First-principles data

Compound; Symmetry; Case; Method; Remark; Result
ditantalum nitride; P3̄m1; C randomly substituted for N, concentration 36% on the nitrogen sublattice, 12.1 per 100 sites overall, frozen ions, orientationally averaged; LDA + Kubo-Greenwood on PBEsol geometries; "not checked against measurements; the extrapolation to zero broadening is over 20% unsure; may be somewhat high, as the method gives the perfect crystal a resistivity too"; "ρ0 5.4 μΩ cm; concentration-normalised residual resistivity of the defects 0.45 μΩ cm per % of sites"
titanium; P6₃/mmc; P randomly substituted for Ti, c = 12.0/100 per lattice site, no phonons, direction-averaged; LDA + Kubo-Greenwood on PBEsol geometries; "not checked against measurements; the lattice partly rebuilt itself on relaxing; a cell changed shape, which a film might not allow"; "ρ0 157 μΩ cm; concentration-normalised residual resistivity of the defects 13 μΩ cm per % of sites"
rhodium aluminide; Pm3̄m; randomly distributed H interstitials, c = 2.8/100 per lattice site, no phonons, direction-averaged; r2SCAN + Kubo-Greenwood on PBEsol geometries; not checked against measurements; "ρ0 15.1 μΩ cm; concentration-normalised residual resistivity of the defects 5.3 μΩ cm per % of sites"
titanium nitride; Fm3̄m; random vacancies on the Ti sublattice, concentration 24% on the titanium sublattice, 12.0 per 100 sites overall, frozen ions, orientationally averaged; LDA + Kubo-Greenwood on PBEsol geometries; "not checked against measurements; the cells have too few levels near the Fermi level for a sure extrapolation; the true value may be far higher, owing to localization"; "ρ0 874 μΩ cm; concentration-normalised residual resistivity of the defects 73 μΩ cm per % of sites"
Al₃Ni; Pnma; anti-site disordering, long-range order parameter S = 0.75, with 1 fully ordered and 0 fully disordered, static lattice, directionally averaged; LDA + Kubo-Greenwood on PBEsol geometries; not checked against measurements; ρ0 55.9 μΩ cm
tantalum nitride; Fm3̄m; Cl randomly substituted for N, concentration 12% on the nitrogen sublattice, 5.8 per 100 sites overall, frozen ions, orientationally averaged; PBEsol + Kubo-Greenwood; "not checked against measurements; the perfect host distorts too; part may come from the host's own distortion; the lattice partly rebuilt itself on relaxing; a cell changed shape, which a film might not allow"; "ρ0 190 μΩ cm; concentration-normalised residual resistivity of the defects 33 μΩ cm per % of sites"
rhodium silicide; Pnma; randomly distributed O interstitials, c = 6.0/100 per lattice site, no phonons, direction-averaged; LDA + Kubo-Greenwood on PBEsol geometries; "not checked against measurements; may be somewhat high, as the method gives the perfect crystal a resistivity too; the host has few or slow carriers, so it may be off severalfold; many defects may have changed form on relaxing"; "ρ0 202 μΩ cm; concentration-normalised residual resistivity of the defects 34 μΩ cm per % of sites"
vanadium disilicide; P6₂22; random distribution of vanadium vacancies, concentration 37% on the vanadium sublattice, 12.2 per 100 sites overall, frozen ions, orientationally averaged; r2SCAN + Kubo-Greenwood on PBEsol geometries; "not checked against measurements; the host has few or slow carriers, so it may be off severalfold"; "ρ0 208 μΩ cm; concentration-normalised residual resistivity of the defects 17 μΩ cm per % of sites"
amorphous-phase Cu₆₅O₃₅; -; quenched from the melt, no thermal motion; PBEsol + Kubo-Greenwood; "the same calculation in r2SCAN missed its lab check on glasses; the true value may be far higher, owing to localization; a learned potential made the glass"; zero-temperature resistivity 599 μΩ cm
titanium disilicide; Fddd; B randomly substituted for Si, concentration 18% on the silicon sublattice, 11.9 per 100 sites overall, frozen ions, orientationally averaged; LDA + Kubo-Greenwood on PBEsol geometries; not checked against measurements; "ρ0 79.3 μΩ cm; concentration-normalised residual resistivity of the defects 6.7 μΩ cm per % of sites"
amorphous Mo80P20; -; melt-quenched, atoms at rest; LDA + Kubo-Greenwood on PBEsol geometries; "the same calculation in r2SCAN missed its lab check on glasses; a learned potential made the glass"; zero-temperature resistivity 124 μΩ cm
Ru₂Al₃; I4/mmm; Ru randomly substituted for Al, concentration 20% on the aluminum sublattice, 12.0 per 100 sites overall, frozen ions, orientationally averaged; PBEsol + Kubo-Greenwood; "not checked against measurements; run without spin, though such a defect may be magnetic; a cell changed shape, which a film might not allow"; "ρ0 233 μΩ cm; concentration-normalised residual resistivity of the defects 19 μΩ cm per % of sites"
niobium disilicide; P6₂22; random vacancies on the Si sublattice, concentration 9% on the silicon sublattice, 5.8 per 100 sites overall, frozen ions, orientationally averaged; r2SCAN + Kubo-Greenwood on PBEsol geometries; not checked against measurements; "ρ0 178 μΩ cm; concentration-normalised residual resistivity of the defects 31 μΩ cm per % of sites"
ruthenium aluminide; Pm3̄m; W randomly substituted for Al, concentration 6% on the aluminum sublattice, 2.8 per 100 sites overall, frozen ions, orientationally averaged; LDA + Kubo-Greenwood on PBEsol geometries; not checked against measurements; "ρ0 13.5 μΩ cm; concentration-normalised residual resistivity of the defects 4.8 μΩ cm per % of sites"
platinum silicide; Pnma; Pt randomly substituted for Si, concentration 12% on the silicon sublattice, 6.0 per 100 sites overall, frozen ions, orientationally averaged; LDA + Kubo-Greenwood on PBEsol geometries; "not checked against measurements; the perfect host distorts too; part may come from the host's own distortion; a cell changed shape, which a film might not allow"; "ρ0 113 μΩ cm; concentration-normalised residual resistivity of the defects 19 μΩ cm per % of sites"
nickel disilicide; Fm3̄m; Si randomly substituted for Ni, concentration 17% on the nickel sublattice, 5.8 per 100 sites overall, frozen ions, orientationally averaged; PBEsol + Kubo-Greenwood; "not checked against measurements; a cell changed shape, which a film might not allow"; "ρ0 73.1 μΩ cm; concentration-normalised residual resistivity of the defects 13 μΩ cm per % of sites"
Mo; Im-3m; randomly placed Al atoms on Mo sites, 3.0 per 100 lattice sites, atoms at rest, averaged over directions; LDA + Kubo-Greenwood on PBEsol geometries; not checked against measurements; "ρ0 17.4 μΩ cm; concentration-normalised residual resistivity of the defects 5.8 μΩ cm per % of sites"
amorphous Mo5Si3; -; melt-quenched, atoms at rest; r2SCAN + Kubo-Greenwood on PBEsol geometries; "this method missed its lab check on glasses; a learned potential made the glass"; zero-temperature resistivity 170 μΩ cm
CuAl; C2/m; Al randomly substituted for Cu, concentration 12% on the copper sublattice, 6.0 per 100 sites overall, frozen ions, orientationally averaged; PBEsol + Kubo-Greenwood; "not checked against measurements; the extrapolation to zero broadening is over 20% unsure"; "ρ0 17.1 μΩ cm; concentration-normalised residual resistivity of the defects 2.9 μΩ cm per % of sites"
Mo₃Al; Pm3̄n; random vacancies on the Mo sublattice, concentration 8% on the molybdenum sublattice, 6.2 per 100 sites overall, frozen ions, orientationally averaged; LDA + Kubo-Greenwood on PBEsol geometries; not checked against measurements; "ρ0 151 μΩ cm; concentration-normalised residual resistivity of the defects 24 μΩ cm per % of sites"
Al₈Mo₃; C2/m; anti-site disordering, long-range order parameter S = 0.01, with 1 fully ordered and 0 fully disordered, static lattice, directionally averaged; LDA + Kubo-Greenwood on PBEsol geometries; "not checked against measurements; a cell changed shape, which a film might not allow"; ρ0 142 μΩ cm
amorphous-phase Mo₃₅Al₆₅; -; quenched from the melt, no thermal motion; PBEsol + Kubo-Greenwood; "the same calculation in r2SCAN missed its lab check on glasses; a learned potential made the glass"; zero-temperature resistivity 242 μΩ cm
copper dialuminide; I4/mcm; randomly distributed O interstitials, c = 6.2/100 per lattice site, no phonons, direction-averaged; LDA + Kubo-Greenwood on PBEsol geometries; not checked against measurements; "ρ0 39.5 μΩ cm; concentration-normalised residual resistivity of the defects 6.4 μΩ cm per % of sites"
titanium trialuminide; I4/mmm; Ti randomly substituted for Al, D0₂₂-type, defect concentration 8% on the aluminum sublattice, 6.2 per 100 sites overall, no phonons, direction-averaged; PBEsol + Kubo-Greenwood; not checked against measurements; "ρ0 139 μΩ cm; concentration-normalised residual resistivity of the defects 22 μΩ cm per % of sites"